First-principles data

Formula; Symmetry; System; expt.; Method; Result
Li13Sn5; #164; -; density = 3.46 g/cm³; DFT-PBE; "density 3.49 g/cm3; formation energy with respect to competing phases -1 meV atom⁻¹; cohesive energy 2.45 eV per atom; electronic DOS g(E_F) 0.18 per eV per atom"
CrCoP; #62; -; -; DFT (r2SCAN); E_f -0.6 eV per atom
CuCr2O7; #63; -; -; r2SCAN+U; "maximum atomic magnetic moment μ_max 0.66 Bohr magnetons; J_s 0.00 T; ferromagnetic stabilization energy relative to the lowest competing magnetic order -1 meV per magnetic atom"
MgFeMo2O8; #12; -; -; r2SCAN+U; "density 4.07 g/cm3; formation energy with respect to competing phases 7 meV atom⁻¹"
Ba2PdH4; #11; -; -; DFT (r2SCAN); "density 5.12 g/cm3; formation energy with respect to competing phases 42 meV atom⁻¹; cohesive energy 3.09 eV per atom"
Nb2CN; #121; -; -; DFT (r2SCAN); "density 8.00 g/cm3; formation energy with respect to competing phases 105 meV atom⁻¹; cohesive energy 7.20 eV per atom; electronic DOS g(E_F) 0.46 per eV per atom"
Fr2TaOF5; #11; -; -; r2SCAN+rVV10; atomic volume 20 Å^3/atom
Cs3Sb2Te3; P-1; no spin; -; r2SCAN+rVV10; E_f -0.8 eV per atom